[PET-OMat-S (machine-learned potential)] Nb₆AlGa (Pm3̄): ΔE_mix vs. Pm3̄n Nb₃Al and Pm3̄n Nb₃Ga = -3.024 meV per atom